| compound | space group | system | functional | result |
|---|---|---|---|---|
| Ni2Se3(0001) surface | No. 167 | 10.4-Å-thick slab | PET-OMat-S (machine-learned potential) | surface energy 0.08 J/m² |
| W2Se3Te | P1 | I substituting for Se (site 6 of 6), 1 in 12 | r2SCAN+D3(BJ) | calculated width of the largest electronic gap close to EF 0.757 eV; calculated energy gap between occupied and unoccupied states 0.000 eV |